formula; symmetry; case; functional; remark; γ_surf [J/m2]
thortveitite-type magnesium diarsenate(110) slab; -; -; r²SCAN; -; 0.61
PdSb2; Pa-3; (211) surface; r²SCAN; -; 0.83
NaInTe2; I4/mcm; (310) surface; r²SCAN+rVV10; -; 0.38
CaPtZn₂(041) slab; Cmcm, orthorhombic; -; r²SCAN; -; 0.94
RbVN₂(101) slab; I4̄2d, tetragonal; -; r²SCAN; -; 1.21
cubic perovskite lanthanum titanium trioxide(221) slab; -; -; r²SCAN+rVV10; -; 1.59
MgAl₂SiN₄(210) slab; Pmn2₁, orthorhombic; -; r²SCAN+rVV10; -; 2.53
K₃W₂N₅(100) slab; I4₁, tetragonal; -; r²SCAN; may be polar; 0.91
WMo2NiB3; Cmcm; (010) surface, no spin; r²SCAN; -; 3.45
WRh(011) slab; Pmma, orthorhombic; -; r²SCAN; -; 2.81
Tl₄PbTe₃(110) slab; I4/mcm, tetragonal; -; r²SCAN+rVV10; -; 0.34
Ni2Al; P-3m1; (0001) surface, no spin; r²SCAN; -; 2.18